Calculated properties

We ran r2SCAN meta-GGA on tetragonal Pd2Zr (I4/mmm) and found that its formation energy is -0.79 eV per atom.
When orthorhombic CdO3Ti (Pnma) is calculated with r2SCAN meta-GGA, the formation energy is -2.52 eV per atom. In experiments on CdO3Ti (phase not stated), the formation enthalpy is -1231 kJ/mol (298 K).
When rhombohedral Cr3Ge2V3 (R32) is calculated with r2SCAN meta-GGA, the formation energy is -0.21 eV per atom.
We ran r2SCAN meta-GGA on tetragonal Al3GeLa2Pd4 (P-4m2) and found that its formation energy is -0.88 eV per atom.
When monoclinic Nb2Ta5W5 (C2/m) is calculated with r2SCAN meta-GGA, the formation energy is -0.06 eV per atom.
We ran r²SCAN+rVV10 on monoclinic K3NaTe6Th2 (C2/m) and found that its formation energy is -1.41 eV per atom.
We ran r2SCAN meta-GGA on rhombohedral Au2Li2PuSb2 (R-3m) and found that its formation energy is -0.68 eV per atom.
We ran r2SCAN meta-GGA on SrZn(CO3)2 (R-3) and found that its formation energy is -2.00 eV per atom.
We ran r2SCAN meta-GGA on cubic AlMnRuV (F-43m) and found that its formation energy is -0.46 eV per atom.
We ran r²SCAN+rVV10 on monoclinic Br2I2OW (C2/m) and found that its formation energy is -0.82 eV per atom.
When orthorhombic CaCsF6Rh (Imma) is calculated with r2SCAN meta-GGA, the formation energy is -2.91 eV per atom.
We ran r²SCAN+rVV10 on Ag8AuTe6 (R-3) and found that its formation energy is -0.01 eV per atom.
We ran r²SCAN+rVV10 on orthorhombic AsAuBa4O (Cmcm) and found that its formation energy is -1.48 eV per atom.
When tetragonal Ca2GaIr2Si (P4mm) is calculated with r2SCAN meta-GGA, the formation energy is -0.80 eV per atom.
We ran r²SCAN+rVV10 on tetragonal Cl6CuEuK2 (I4/mmm) and found that its formation energy is -2.00 eV per atom.
When rhombohedral C18La11Ru3 (R-3) is calculated with r2SCAN meta-GGA, the formation energy is -0.38 eV per atom.
We ran r²SCAN+U on monoclinic F6LiNa2Ti (P2_1/c) and found that its formation energy is -3.34 eV per atom.
When tetragonal CaGe2Rh4 (P4_2/mnm) is calculated with r2SCAN meta-GGA, the formation energy is -0.63 eV per atom.
We ran r²SCAN+rVV10 on monoclinic C14H14BrNO5 (P2_1) and found that its formation energy is -0.22 eV per atom.
We ran r2SCAN meta-GGA on tetragonal GeNi6Ti (P4/mmm) and found that its formation energy is -0.34 eV per atom.
When orthorhombic GaLaPd3 (Imma) is calculated with r2SCAN meta-GGA, the formation energy is -0.78 eV per atom.
We ran r2SCAN meta-GGA on monoclinic KNa7O7Pb2 (P2_1/c) and found that its formation energy is -1.43 eV per atom.
When monoclinic H2HgO12P4 (P2_1/c) is calculated with r2SCAN meta-GGA, the formation energy is -1.89 eV per atom.
We ran r²SCAN+rVV10 on monoclinic GeLiScSe3 (P2_1/m) and found that its formation energy is -1.28 eV per atom.